First-principles data

InTi2HfB [P4/mmm] | AM05 | E_f -0.40 eV atom⁻¹
BaP2 [I41/amd] | PET-OMat-S (machine-learned potential) (remark: doubtful: it relaxed to a cell whose proportions differ from the given one's by over 8%) | E_f -0.73 eV atom⁻¹